Simulation summary

## SrGa₄O₇ (space group No. 15)
r2SCAN results
shear modulus: 38 GPa
Young's modulus: 100 GPa

## Zr2GeN4 (space group P2/m)
r2SCAN results
net moment: 0.00 μB per atom